- Ba2NiZn (R3m): DFT-PBEsol V/N 33.4 Å3/atom
- cadmium zinc selenide (Cd7ZnSe8) (P3m1, #156): DFT-PBEsol elastic Debye temperature θD 185.9 K